Computed values

β′-NbRu(111) on tetragonal InGaAs2(001) [zincblende (100)] / r2SCAN+rVV10 with HSE06 band edges (remark: this method failed a lab check: a barrier's change between two metals on one substrate) / Schottky barrier Φn 0.02 eV / Schottky barrier Φp 0.54 eV